Simulation summary

P substituting for Se (site 4 of 4) in a sheet of Zr3TaSe8 (6.25% P) was studied in GFN1-xTB (tight binding), where its near-Fermi-level density of states (DOS, window half-width ≈ 0.4 eV) equals 0.521 states/eV per atom.
Within r²SCAN, GdZnAsO (100) (No. 129) (3.9 Å thick layer) is found to have a largest local magnetic moment (spin contribution) of 6.880 Bohr magnetons.
Ag substituting for Cu in delafossite ScCuO2 (R-3m) (1 in 7) was studied in r²SCAN, where its a equals 3.213 Å, its lattice constant c equals 17.24 Å, its average nearest-neighbor distance at the 2-coordinate dopant site equals 2.042 Å and its relative variation of the volume per atom equals 1.075 %.
CaAuP (11-20) (No. 194) (4.2 Å thick layer) was studied in r²SCAN, where its γ_surf equals 0.97 J/m².